Computed values

Within Eliashberg theory (on r2SCAN's linear response, with PBEsol's spin-orbit correction), Ta4Mo (I4/mmm, tetragonal) (spin-orbit: if heavy) is found to have a clean-limit coherence length (r2SCAN, with any SOC correction) of 62 nm, a spread of the SC gap Δ(k) over the FS (r2SCAN, incl. any SOC correction) of 41 % and an electron–phonon coupling constant times mean square phonon energy (r2SCAN, including any spin–orbit correction) of 211 meV².